DFT-LDA run on GaTe2Y (No. 38) finished: theoretical band gap = 0.17 eV
OFR2 run on B19 TiPd (Pmma), +2.25% shear strain between [001] and [100] finished: theoretical band gap = 0.00 eV
PBEsol+DMFT run on AlTiZr2 (No. 139) finished: theoretical band gap = 0.00 eV
vdW-DF-C09 run on Mo4Rh (R-3m) finished: theoretical band gap = 0.00 eV [measured: Mo0.8Rh0.2 (alloy): band gap 0 eV (a metal, no gap)]
HSE06 hybrid DFT run on SnGeSSe (R3m) finished: theoretical band gap = 0.55 eV
vdW-DF3-opt1 run on SrZnGa (P63/mmc) finished: theoretical band gap = 0.00 eV
rev-vdW-DF2 run on Ga3Hf2Zn (No. 166) finished: theoretical band gap = 0.00 eV
HSE06 hybrid DFT run on Cs2KRbAu4Se4 (Imm2), -2% uniaxial strain along [100] finished: theoretical band gap = 2.58 eV
HSE06 hybrid DFT run on BaCaMgTe3 (No. 63), +1.5% biaxial strain in the (100) plane finished: theoretical band gap = 2.33 eV
GW (G0W0 from HSE06) run on GaGeNaO4 (No. 82) finished: theoretical band gap = 6.71 eV
HSE06 hybrid DFT run on Ge3Pt4Si (No. 25) finished: theoretical band gap = 0.00 eV
CAM-B3LYP+SOC run on K2InI5 (C2) finished: theoretical band gap = 5.29 eV